Calculated properties

- Ge5Si7 (Cm): DFT-LDA (remark: doubtful: it includes the strain energy of another functional's geometry) formation energy 0.02 eV per atom